ordered AlP₀.₂₅As₀.₇₅ (#25) ((001) plane strained biaxially by +2%) was studied in r2SCAN+D3(BJ), where its directionally averaged hole effective mass (harmonic mean) equals 0.293 mₑ, its strain energy equals 6.500 meV atom⁻¹ and its ⟨σ∥⟩ (tension positive) equals 2.349 GPa.

Within DFT (PBE), YGaSc₂Al₂N₆ (#5) (P = 6 GPa) is found to have a directionally averaged hole effective mass (harmonic mean) of 0.488 mₑ.